## FeO in Pnma
r2SCAN+U results
total magnetic moment per atom: 0.0 μB per atom

## CsCuO in Cmcm, no. 63, gap: HSE06
the Bethe-Salpeter equation (on r2SCAN's bands, from HSE06's gap) results
excitation energy of the lowest bright exciton (using the HSE06 band gap): 1.67 eV

## perovskite GaLuO3 in Pnma, no. 62
HSE06 hybrid DFT results
computed direct gap E_g^dir: 5.74 eV

## Ge2O6Sn in P42/mnm, no. 136
DFT (PBEsol) results
density: 6.44 g/cc